With r2SCAN+rVV10, we obtain for Fm-3m Cs2PbCl6(100) on C2/c BiVO4(010) a W_sep of 0.230 J/m^2, a shortest nearest-neighbor distance across the interface of 3.04 Å and an interface dipole Δ of -0.940 eV.